tetragonal NpAsS (P4/nmm), (100) face, 3.8 Å thick by GGA-PBEsol -> vacuum work function 4.39 eV
Zn₃ZrSc, (010)-oriented film, around 13 Å in thickness, indices relative to the ordered structure's axes by GGA-PBEsol -> vacuum work function 3.10 eV
monoclinic ZrHfS₂Te₂ (P2/m), freestanding sheet, 1 layer thick by r2SCAN+D3(BJ)-ATM (remark: doubtful) -> vacuum work function 5.07 eV
tetragonal NiIr₂ (I4/mmm), (001) face, 21.6 Å thick by vdW-DF3-opt1 -> vacuum work function 5.90 eV
orthorhombic CrTi₅ (Cmmm), (100) face, 4.5 Å thick by GGA-PBEsol -> vacuum work function 3.93 eV
Ir2CoNi, (100) film, about 7 Å thick, with Ru for the outermost Co by GGA-PBEsol -> vacuum work function 5.35 eV
monoclinic In₂Ni₂Ca (C2/m), (010) face, 6.0 Å thick by r²SCAN -> vacuum work function 3.75 eV
monoclinic Au₆RuHf₂ (C2/m), (001) face, 12.4 Å thick by GGA-PBEsol -> vacuum work function 4.62 eV
tetragonal Pt₃CoFe₄ (I4/mmm), (100) face, 9.4 Å thick by HSE (remark: doubtful: the cells may be in different spin or electronic states, so their differences needn't come from the stated change) -> vacuum work function 4.49 eV
cubic AlCuNiNb (F4̄3m), (110) face, 10.6 Å thick by HSE12 -> vacuum work function 4.64 eV
hexagonal InZr₄GeN₂ (P6̄m2), (112̄0) face, 4.9 Å thick by GGA-PBEsol -> vacuum work function 3.32 eV
orthorhombic Co₃NbTi₂ (Imma), (001) face, 11.7 Å thick by GGA-PBEsol -> vacuum work function 4.29 eV
trigonal RhTeBr (P3m1), freestanding sheet, thickness of 4 layers by DFT-LDA (remark: doubtful) -> vacuum work function 4.14 eV
hexagonal Mn₃Ta₂Si (P6₃/mmc), (101̄0) face, 12.5 Å thick by GGA-PBEsol -> vacuum work function 4.59 eV
NiCoFe, (001)-oriented film, approximately 11 Å thick, indexed in the ordered unit cell, with Al on the outermost Fe sites by GGA-PBEsol -> vacuum work function 4.32 eV
cubic Bi₃Ba (Pm3̄m), (111) face, 11.7 Å thick by r²SCAN -> vacuum work function 3.13 eV